When an O atom (in a molecule with no bond to the surface; bonded to C and Si; accepting 2 H bonds from O) of intact adsorbed SiMe3(OMe) on OH/H-terminated Si(100)-(2×1) (one of each per dimer, all OH on the same side of the dimer row) (adsorbed at an areal density of 0.85/nm²) is calculated with PBEsol ΔSCF on r²SCAN+rVV10 geometries (remark: its lab check passed, but had no case like this; the surface is metastable, as it has a lower form), the O 1s binding energy (referenced to the vacuum level of the adsorbate-free surface, calibrated to one measured line) is 537.79 eV.

We ran r²SCAN on HSE06 geometries on the (In_{Ga} + Mg_{Ga}) complex in wurtzite GaN (charge 0, spin 1/2, about C1 symmetry, nucleus: Ga with 4 N at 1.91 to 1.96 Å, 1.91 Å from the atom with the most spin, the 3rd highest in isotropic coupling's size of 3 such) (remark: may not be the lowest state of this charge; the cell is far too small for this state; sensitive to the k-mesh; the isotropic part lacks core polarization; in a test radical the isotropic part was over 25% off the all-electron value) and found that its isotropic hyperfine parameter a(⁶⁹Ga) is -28.9 MHz and its dipolar hyperfine coupling T(⁶⁹Ga) (A∥ = A_iso + 2T) is -0.55 MHz.

When the Si–N scission of a water-solvated silicon nitride cluster (Si(NHSiH3)2(NH2)-NHSiH3) by H3PO4 in combination with the H3O⁺ cation (extra explicit H2O: 3, etchant: 1 mol/L, preassociated, mechanism: associative) is calculated with PBE0-D3(BJ)/SMD//B3LYP-D4 (remark: this method missed its lab check; ωB97M-V's Si-N barriers are far below those from measured etch rates), the ΔG‡ at 25 °C (maximum rise in G from the reactants or any prior minimum) is 44.4 kJ/mol and the log10 of the Eyring rate constant per bond (s⁻¹) at 25 °C and 1 M preassociated etchant is 5.0.

When the reaction IrCp(CO)2* → Ir(CO)2* + (Cp)* on Ir(100) is calculated with RPBE//rev-vdW-DF2 (remark: an adsorbate's ring lies on the surface, and has nearly left its metal; it probably has a faster way to split), the Ea from the adsorbed reactant is 0.60 eV.

We ran r²SCAN on r²SCAN+rVV10 geometries on an N atom (in N2, which has no bond to the surface; bonded to N; one of 2 alike) of reacted N2O (split into N2 (with no bond to the surface) and O (on Ga)) on clean GaAs(110) (adsorbed at an areal density of 0.74/nm²) (remark: other products may be lower; less sure, as electrons probably drifted into a level that the hole pulls down; a charge-transfer final state, so the main line may lie higher) and found that its Bader charge of N with the core hole (hole charge included) is -0.67 e and its Bader electron gain ΔN of the adsorbate in response to core ionization (overestimates the transferred charge) is 0.73.

When a Ga atom (bonded to 4 O; 2.73 Å from the defect) at interstitial H (charge +1; as a hydroxyl; nearest metals Ga at 2.3 Å, Zn at 2.3 Å, Ga at 2.7 Å, Ga at 3.0 Å and Ga at 3.6 Å) in a-Ga-Zn-O (cation ratio Ga:Zn = 5:1) is calculated with LAK on r²SCAN geometries (remark: such values missed their lab check; a learned potential made the glass), the C_Q (e²qQ/h) of ⁷¹Ga is 10.6 MHz.

We ran r²SCAN on B on Si's site with added H near the interface of pseudomorphic Si0.75Ge0.25 on Si(001) (7.6 Å deep in Si0.75Ge0.25, measured from interface 1) (remark: one site in one model; one charge is only metastable; the passivant doesn't stay bonded at the defect; the same calculation in HSE06 missed its lab check) and found that its (0/-1) charge transition level above the VBM of Si0.75Ge0.25 is 1.42 eV and its (0/-2) charge transition level above the VBM of Si0.75Ge0.25 is 0.82 eV.

We ran rev-vdW-DF2 with HSE06 band edges on a Ru_{Ge} center in ordered GeSe0.75S0.25 in P-1 (chemically ordered alloy, 2i position bonded to 1 sulfur and 2 selenium atoms at 2.53 Å on average, referenced to the pure elemental phases) (remark: not checked against measurements) and found that its formation energy ΔEf with the Fermi level at the center of the bandgap is 1.09 eV and its thermodynamically stable charge state at EF = E_VBM + Eg/2 is 0.00 e.

We ran binary-encounter-Bethe (BEB) theory on G0W0 levels//ωB97X-D3(BJ) on gaseous GeMe(OH) (name: hydroxo(methyl)germanium) (remark: this method missed its lab check) and found that its peak electron-impact total ionization cross section (TICS) is 9.01 Å².

We ran r²SCAN+rVV10 on the band of the O-H stretch of OH bonded to Hf and Si (one mode per cell) at the reacting site before the step Hf-O-H* + GaMe3 → Hf-O-GaMe2* + CH4 (earlier: HfCl4 binds at O-H and loses Cl as HCl, then H2O replaces the grafted group's Cl with OH, releasing HCl (three times)) on α-cristobalite SiO2(101) with a single-silanol density of 4.9 nm⁻² (cell area 1.6 nm²) and found that its avg. bond length (stretching bonds) is 0.969 angstrom and its Cartesian spring constant between the bonded atoms along the internuclear axis is 46.2 eV/Å².

When the (O_{C} + Sn_{C}) complex in cubic diamond (C) (charge +1, spin 1/2, about Cs symmetry, nucleus: O with 2 C at 1.45 Å and 1 Sn at 1.88 Å, part of the defect, 2.09 Å from the atom with the most spin) is calculated with HSE06, the ¹⁷O principal hyperfine coupling constant (smallest in magnitude) is -203 MHz, the ¹⁷O A-tensor eigenvalue of intermediate magnitude is -204 MHz, the ¹⁷O principal hyperfine coupling constant (largest in magnitude) is -239 MHz and the core correction A1c to the ¹⁷O Fermi-contact hyperfine coupling is 5.41 MHz.

When lanthanum interstitial in amorphous Al3O3N (defect charge +2, EF at mid-gap, mean over cells (lowest-energy site in each)) is calculated with DD-PBE0 on r²SCAN geometries (remark: not checked against measurements; a learned potential made the glass; charge or spin leaves the guest in some cells; an electronic state is unsure), the E_sol (ref. free La atom) is -5.45 eV.

When an H interstitial near where Si3N4 meets the (1-100) face of GaN (5.8 Å into the GaN from interface 2, bonded to 1 Ga + 1 N at charge +1, bonded to 3 Ga at charge -1) is calculated with r²SCAN (remark: one site in one model; one charge is only metastable; the H stays a proton, with its electrons on the stack's own atoms; the same calculation in HSE06 missed its lab check), the (+1/0) charge transition level above the VBM of GaN is 2.85 eV.

We ran r²SCAN-D4//ωB97X-D3(BJ) on Ru(cymene)(tmm) + CH3 → Ru(cyclo[C(CH(CH3)2)CHCHC(CH2)CHCH])(tmm) + CH4 in the gas phase (cymene: p-cymene, tmm: trimethylenemethane) (remark: the same calculation in ωB97M-V missed its lab check on activation energies) and found that its enthalpy of activation at 298 K (doublet pathway, from separated reactants) is 31.1 kJ/mol.

When Fe solute in Ru2Al3 in I4/mmm (element-rich limits at μi = μi(pure element) or where a vacancy formation energy reaches zero, other compounds neglected) is calculated with r²SCAN (remark: this method missed its lab check; this route is in doubt), the activation energy for Ru-vacancy-mediated diffusion at equilibrium under Ru-rich conditions, referenced to the most stable site is 6.96 eV, the equilibrium activation energy for diffusion by the Al vacancy mechanism, relative to its most stable site (Ru-rich limit) is 2.83 eV, the equilibrium activation energy for diffusion by the Ru vacancy mechanism, relative to its most stable site (Al-rich limit) is 3.83 eV and the activation energy for Al-vacancy-mediated diffusion at equilibrium under Al-rich conditions, referenced to the most stable site is 6.08 eV.

We ran optB88-vdW//rev-vdW-DF2 on CH3C(CH2)NCCH3* → CH3CNC(CH2)CH2* + H* on Co/Si-terminated CoSi2(110) (remark: the same calculation in rev-vdW-DF2 missed its lab check; the surface itself rearranges) and found that its Ea from the adsorbed reactant is 0.82 eV.